Within r²SCAN molecular dynamics, the recoil ejection of Hf(OH) from the surface of amorphous HfO<sub>2</sub> with an OH surface density of 6.7 per nm² (single trajectory, 21.96 eV kick to the whole Hf(OH) group along the outward normal (5 Hf-O surface bonds, Hf 3.64 Å below the topmost atom), 1.19 nm² cell at 0 K, fragment taken as the kicked atoms with the ligands they carried, less any lost on the way) (remark: may be off, as the trajectory didn't conserve energy well; a learned potential made the glass) is found to have a kinetic energy of the departing fragment along the normal (at 11.8 fs) of 20.09 eV, a kinetic energy of the departing fragment along the normal (at 23.8 fs) of 16.78 eV, a kinetic energy of the departing fragment along the normal (at 35.8 fs) of 13.59 eV, a kinetic energy of the departing fragment along the normal (at 50.8 fs) of 10.64 eV, a kinetic energy of the departing fragment along the normal (at 65.8 fs) of 9.50 eV and a kinetic energy of the departing fragment along the normal (at 83.31 fs) of 7.89 eV.